Simulation summary

Formula & Theory & Remark & Result \\
\hline
a single Mn adatom on Ir(111) under 3% of biaxial compression & transition-state theory on RPBE with r2SCAN+rVV10's prefactor & not checked against measurements; only a scale, as the barrier is under 3 kT & single-path hopping rate in the most favorable direction at 400 °C 1.9e+11 s⁻¹ \\
N/TiC(100) (single adatom, bare surface) & transition-state theory on r2SCAN+rVV10 & this method missed its lab check on barriers & single-path hopping rate in the most favorable direction at 25 °C 0.75 s⁻¹; single-path hopping rate in the most favorable direction at 100 °C 280 s⁻¹; single-path hopping rate in the most favorable direction at 250 °C 250000 s⁻¹; single-path hopping rate in the most favorable direction at 400 °C 1.1e+07 s⁻¹ \\
lone Ru atom adsorbed on Ni(111) with both in-plane lattice constants expanded by 1.5% & transition-state theory on RPBE & not checked against measurements; only a scale, as the barrier is under 3 kT & single-path hopping rate in the most favorable direction at 100 °C 1.4e+11 s⁻¹; single-path hopping rate in the most favorable direction at 250 °C 3.1e+11 s⁻¹; single-path hopping rate in the most favorable direction at 400 °C 4.8e+11 s⁻¹ \\
single N atom adsorbed on Rh(111) & transition-state theory on RPBE with PBEsol's prefactor & the same calculation in r2SCAN+rVV10 missed its lab check on barriers & single-path hopping rate in the most favorable direction at 25 °C 48 s⁻¹; single-path hopping rate in the most favorable direction at 100 °C 9100 s⁻¹; single-path hopping rate in the most favorable direction at 250 °C 3.6e+06 s⁻¹; single-path hopping rate in the most favorable direction at 400 °C 1e+08 s⁻¹ \\
atomic Na on a single SnS$_{2}$ sheet (1T polytype, isolated adatom) & transition-state theory on PBEsol with r2SCAN+rVV10's prefactor & the same calculation in r2SCAN+rVV10 missed its lab check on barriers & single-path hopping rate in the most favorable direction at 25 °C 3.8e+10 s⁻¹; single-path hopping rate in the most favorable direction at 100 °C 8.9e+10 s⁻¹ \\
single W adatom on Ru(0001) with 0.25 ML Mo substituted into the top layer & transition-state theory on PBEsol with r2SCAN+rVV10's prefactor & not checked against measurements; the added element's arrangement is assumed & single-path hopping rate in the most favorable direction at 25 °C 4.1e-07 s⁻¹; single-path hopping rate in the most favorable direction at 100 °C 0.0025 s⁻¹; single-path hopping rate in the most favorable direction at 250 °C 52 s⁻¹; single-path hopping rate in the most favorable direction at 400 °C 13000 s⁻¹ \\
single Al adatom on Al(111) with 25% of the surface-layer atoms replaced by Co & transition-state theory on PBEsol & not checked against measurements; a lower route may have been missed; the adatom is partly embedded, or the surface buckles under it; probably depends on the cell's size; the clean slab's structure differs between functionals; the added element's arrangement is assumed; the prefactor is assumed, and may be tenfold off & single-path hopping rate in the most favorable direction at 25 °C 1.4e-12 s⁻¹; single-path hopping rate in the most favorable direction at 100 °C 1.3e-07 s⁻¹; single-path hopping rate in the most favorable direction at 250 °C 0.058 s⁻¹; single-path hopping rate in the most favorable direction at 400 °C 80 s⁻¹ \\